A free-standing 2D crystal of Re2CrMoO12 was studied in PET-OMat-S (machine-learned potential), where its alloy formation energy referenced to the corresponding ReMoO6 and ReCrO6 sheets equals -37.08 meV/atom.